| Formula | Space group | Case | Functional | Remark | Result |
|---|---|---|---|---|---|
| CuIn3As2Te2 | P-4m2 | Mn_{Cu} defect, substitution level 1/4 | HSE06+SOC | - | M_tot per cell 5.984 Bohr magnetons; maximum site-projected spin moment 4.416 Bohr magnetons; highest atom-resolved orbital moment mL in absolute value 0.018 Bohr magnetons |
| Y25Sb5Se19Cl | C2 | - | hybrid DFT (HSE06) | - | mean density of states in a window of roughly ±0.4 eV centred on EF 0.429 states/eV per atom |
| CsK2I2Br | Cmmm | - | r2SCAN+D4 | - | ΔHf -1.92 eV/atom |
| MgSc5Ni4 | P4/mmm | (101) surface, slab thickness = 12.4 Å | DFT (r2SCAN) | - | surface formation energy 1.75 J m⁻² |
| MoRh2Cu | I4/mmm | - | DFT-PBEsol | - | elastic stiffness constant C13 223.0 GPa; elastic stiffness constant C33 391.8 GPa; elastic stiffness constant C44 133.2 GPa; VRH Poisson's ratio 0.321; longitudinal wave speed cL in a polycrystal 6.070 km/s; polycrystalline transverse sound velocity 3.114 km/s |
| T′-La438 | - | - | PBEsol+DMFT | - | highest long-lived on-site d-electron moment in the paramagnetic (PM) phase 0.486 Bohr magnetons; maximum equal-time d-shell moment 1.055 Bohr magnetons |
| AuAg4In | Cmmm | - | SevenNet-0 (machine-learned potential) | without LO-TO splitting | top zone-centre optical mode 134 cm⁻¹ |
| Ca2PdAl3 | R-3m | Ga_{Al} defect, substitution level 1/12 | DFT-PBEsol | - | mean density of states in a window of roughly ±0.4 eV centred on EF 0.484 states/eV per atom |
| Li2CaI4 | C2/m | - | hybrid DFT (HSE06) | - | V/N 37.4 A^3/atom |
| Ga4GeSb2Te | I-42m | (100) surface, 12.1 Å film | DFT (r2SCAN) | - | surface formation energy 0.81 J m⁻² |
| ScZr4N4 | I4/m | (001) surface, slab thickness = 4.5 Å | PET-MAD-S 1.6 (machine-learned potential) | - | surface formation energy 1.79 J m⁻² |
| Ta2W4GaB7 | C2 | - | PET-OMAD-S (machine-learned potential) | - | Debye temperature ΘD from the average sound velocity 490.9 K |